Computed values

1. Ga solute atom at the Σ9 (114) symmetric tilt grain boundary about the [1-10] axis in body-centred cubic Mo, Mo substitutional site, 1.9 Å off the boundary plane, 1 solute/0.84 nm²: DFT-r2SCAN (remark: this method missed its lab check) segregation energy from a substitutional site in bulk Mo (negative if bound) -0.17 eV